Computed values

Within r²SCAN, RaMnSbF (P4/nmm) (remark: not the ground state; doubtful) is found to have a volume per atom of 27 Å^3/atom.

Within r²SCAN+rVV10, a freestanding sheet of PbAt2 (P63mc) (1-layer slab) is found to have a cleavage energy of 0.2 J m-2.

Within HSE, the Si(Rh) defect in fcc Rh (1 out of 27) is found to have a substitution energy E_sub of -1.9 eV.

Within HSE, Rb2SiH5F (I4mm) is found to have a computed E_g^dir of 4.207 eV.

Ge3C5 (Cm) was studied in AM05 (remark: doubtful: it includes the strain energy of another functional's geometry), where its formation energy from the elements equals 0.7 eV per atom.

a TiRhCu2(100) slab (I4/mmm) (film thickness 5.3 Å) was studied in WC, where its E_surf equals 2.7 J m-2.

Within r²SCAN, the Sb(Te) defect (next to 1 Ba, 2 Ca and 3 Sr) in BaSr2CaTe4 (P2/m) (1 out of 16) is found to have a net spin magnetization integrated over the cell of 1 Bohr magnetons and a highest spin moment of any atom of 0.531 Bohr magnetons.

Within HSE, a TiRh6Al5(010) slab (Cmmm) (film thickness 19.0 Å) is found to have a near-Fermi-level density of states (DOS, window half-width ≈ 0.2 eV) of 0.316 states/eV per atom.

Fe2Co2Ni (I4mm) was studied in HSE, where its near-Fermi-level density of states (DOS, window half-width ≈ 0.2 eV) equals 0.397 states/eV per atom, its electron spin polarization in an energy window around E_F equals -51.32 % and its highest spin moment of any atom equals 3.065 Bohr magnetons.

The neutral V(Al) defect (site 9 of 9) in InAl9Sb10 (P1) (40-atom supercell, referenced to the pure elements) was studied in OFR2 (remark: doubtful: it includes the strain energy of another functional's geometry), where its E_f equals 2.6 eV.

Within GGA-PBEsol, SrCuMnGe2 (I-4m2) is found to have a lattice constant a of 4.203 Å, a c lattice constant of 10.44 Å, a crystal density of 6.326 g/cm3, an avg. NN distance r_NN of 2.619 Å and a shortest interatomic distance d_min of 2.460 Å.

The neutral V(S) defect (site 2 of 2) in BaHf4S8 (R-3m) (26-atom supercell, referenced to the pure elements) was studied in r²SCAN+SOC (remark: doubtful: it includes the strain energy of another functional's geometry), where its E_f equals 4.5 eV.

a MnCo4Al5(110) slab (P4/mmm) (film thickness 4.0 Å) was studied in HISS (remark: doubtful: it includes the strain energy of another functional's geometry), where its E_surf equals 1.4 J m-2.

Within optB88-vdW, the neutral Mg(Zn) defect (site 1 of 3) in MgZn3SSe3 (Cm) (32-atom supercell, referenced to the pure elements) (remark: doubtful: it includes the strain energy of another functional's geometry) is found to have an E_f of -1.2 eV.

Within r²SCAN, TiMo2NbC4 (P-1) is found to have a near-Fermi-level density of states (DOS, window half-width ≈ 0.4 eV) of 0.290 states/eV per atom.

The neutral Si(Sn) defect in SnGeSi12 (R3m) (56-atom supercell, referenced to the pure elements) was studied in AM05 (remark: doubtful: it includes the strain energy of another functional's geometry), where its E_f equals -0.7 eV.

The neutral V(O) defect (site 10 of 10) in NbSeO5 (P1) (28-atom supercell, referenced to the pure elements) was studied in GGA-PBEsol, where its E_f equals 0.6 eV.

Within r²SCAN, Pb substituting for Si in Ir3Si (I4/mcm) (1 in 8) is found to have a near-Fermi-level density of states (DOS, window half-width ≈ 0.4 eV) of 0.558 states/eV per atom.

The neutral N(i) defect in La2PtAl3 (R-3m) (24-atom supercell, referenced to the pure elements) was studied in HSE (remark: doubtful: it includes the strain energy of another functional's geometry), where its E_f equals -0.6 eV.

The neutral Bi(Cu) defect in CaCu2Bi2O4Se2 (I4/mmm) (supercell of 33 atoms) was studied in rVV10, where its near-Fermi-level density of states (DOS, window half-width ≈ 0.4 eV) equals 0.495 states/eV per atom.

Within r²SCAN, the neutral V(Mg) defect (14-fold site) in Mg4Pd3Au (R-3m) (supercell of 32 atoms) is found to have an average displacement of first-nearest-neighbor atoms away from the defect site of -0.028 Å and a largest atomic shift in the host crystal of 0.072 Å.

The (100) surface of MgHf2Ni2 (P4/mbm) (10.8 Å film) was studied in r²SCAN, where its E_surf equals 2.1 J m-2.

Ra2LuMoO6 (Fm-3m) was studied in MGGAC, where its near-Fermi-level density of states (DOS, window half-width ≈ 0.2 eV) equals 0.413 states/eV per atom.

ZrTa2Pt2Se10 (P3m1) was studied in SOGGA11, where its near-Fermi-level density of states (DOS, window half-width ≈ 0.4 eV) equals 0.304 states/eV per atom.

Within GGA-PBEsol, the Y(Nb) defect in D022 NbPd3 (I4/mmm) (1 out of 9) is found to have a substitution energy E_sub of -1.3 eV.

Na6CrFeSi2C2O14 (Pm) was studied in r²SCAN (remark: not the ground state), where its isotropic shear modulus μ (Hill approximation) equals 29.34 GPa, its Young's modulus (Voigt–Reuss–Hill average) equals 78.43 GPa, its highest spin moment of any atom equals 4.011 Bohr magnetons, its ΔE_mix vs. P21/m Na3CrSiCO7 and P21/m Na3FeSiCO7 equals 0.741 meV per atom, its VRH Poisson's ratio equals 0.336 and its aggregate compressional wave velocity V_P equals 6.234 km s⁻¹.

RuIrO4 (I41md) was studied in r²SCAN, where its volume per atom equals 10 Å^3/atom.

The Gd(Ca) defect in Ca2Al2O5 (Ima2) (1 out of 8) was studied in GGA-PBEsol, where its lattice constant a equals 14.41 Å, its lattice constant b equals 5.392 Å, its c lattice constant equals 5.241 Å, its average distance from the dopant site to its 7 nearest neighbors equals 2.439 Å and its per-atom volume change ΔV/V_0 equals 0.738 %.

a GaO(010) slab (Immm) (film thickness 9.9 Å) was studied in HISS, where its E_vac − E_VBM equals 6.2 eV.

MgPb2HgSe4 (I-42m) was studied in GGA-PBEsol, where its electron effective mass m* equals 0.32 m_e.

a MgIrP(100) slab (Pnma) (film thickness 12.7 Å) was studied in GGA-PBEsol (remark: doubtful), where its near-Fermi-level density of states (DOS, window half-width ≈ 0.2 eV) equals 0.422 states/eV per atom.

Within r²SCAN, CdZn2Se3 (P3m1) is found to have a computed E_g of 1.3 eV.